DFT results

With r2SCAN + Kubo-Greenwood on PBEsol geometries, we obtain for randomly placed Cl atoms on Co sites in CoSi2 in Fm-3m (5.8 per 100 lattice sites, or 17% of the Co sites, atoms at rest, averaged over directions) (remark: over 15% unsure, as the sampled cells differ; many defects may have changed form on relaxing; not fully relaxed) a residual resistivity of 224 μΩ cm and a residual resistivity per defect concentration of 39 μΩ cm per % of sites.
Calculations on Ti36Si54C10 in the amorphous state (melt-and-quench structure, atoms held fixed) with LDA + Kubo-Greenwood on PBEsol geometries (remark: the same calculation in r2SCAN missed its lab check on glasses; glasses richer in Si come out far too low; some light atoms bonded to each other; a learned potential made the glass) yield a residual resistivity of 182 μΩ cm.
With LDA + Kubo-Greenwood on PBEsol geometries, we obtain for silver atoms randomly occupying aluminum lattice sites in aluminum (Al) in Fm-3m (c = 2.9/100 per lattice site, no phonons, direction-averaged) a residual resistivity of 2.7 μΩ cm and a residual resistivity per defect concentration of 0.94 μΩ cm per % of sites.
With LDA + Kubo-Greenwood on PBEsol geometries, we obtain for gallium atoms randomly occupying iridium lattice sites in iridium (Ir) in Fm-3m (c = 2.9/100 per lattice site, no phonons, direction-averaged) a residual resistivity of 11.4 μΩ cm and a residual resistivity per defect concentration of 4.0 μΩ cm per % of sites.
With r2SCAN + Kubo-Greenwood on PBEsol geometries, we obtain for randomly placed Hf atoms on Ti sites in TiSi2 in Fddd (6.2 per 100 lattice sites, or 19% of the Ti sites, atoms at rest, averaged over directions) (remark: over 15% unsure, as the sampled cells differ; the extrapolation to zero broadening is over 20% unsure; unreliable and perhaps mostly an artifact, as the method gives even the perfect crystal a sizable resistivity) a residual resistivity of 3.5 μΩ cm and a residual resistivity per defect concentration of 0.57 μΩ cm per % of sites.
Calculations on zinc atoms randomly occupying silicon lattice sites in nickel monosilicide (NiSi) in Pnma (c = 12.0/100 per lattice site, or 24% relative to Si sites only, static ions, directional average) with r2SCAN + Kubo-Greenwood on PBEsol geometries (remark: a cell changed shape, which a film might not allow) yield a residual resistivity of 42.0 μΩ cm and a residual resistivity per defect concentration of 3.5 μΩ cm per % of sites.
With PBEsol + Kubo-Greenwood, we obtain for Co2Si in the amorphous state (melt-quench structure, FM start, frozen ions, spin-up and spin-down conductivities added) (remark: this method missed its lab check on glasses; spin mixing could raise it; a learned potential made the glass) a residual resistivity of 155 μΩ cm.
With r2SCAN + Kubo-Greenwood on PBEsol geometries, we obtain for randomly placed Si vacancies in VSi2 in P6222 (3.2 per 100 lattice sites, or 5% of the Si sites, begun with parallel moments, atoms at rest, averaged over directions, two spin channels in parallel) (remark: spin mixing could raise it; the host has few or slow carriers, so it may be off severalfold; some moments ended antiparallel, which may not be the lowest order; this functional tends to overestimate metals' moments) a residual resistivity of 129 μΩ cm and a residual resistivity per defect concentration of 41 μΩ cm per % of sites.